Computed values

* C1b SnPtMn: r2SCAN meta-GGA magnetic moment 1.3 μB/atom [experiment: saturation moment per atom = 1.14 μB (C1b)]
* Cr5TlSe8 in C2/m: LAK magnetic moment 1.1 μB/atom
* Gd3Ga5O12 garnet: optB88-vdW (remark: in its own antiferromagnetic order) magnetic moment 0.0 μB/atom
* epsilon-iron monosilicide: PBE+D3 magnetic moment 0.0 μB/atom [experiment: FeSi (phase not stated): saturation moment per atom = 0.1 μB (5 K, disordered alloy, per Fe atom, magnetisation measurements)]